DFT results

## trigonal YBiIn2O6 (P-3m1, No. 164), +4.5% biaxial strain in (0001), no Poisson relaxation
PBEsol results
hole effective mass m_h* harmonically averaged over directions: 1.681 m_e
⟨σ_∥⟩ (tension positive): 12.15 GPa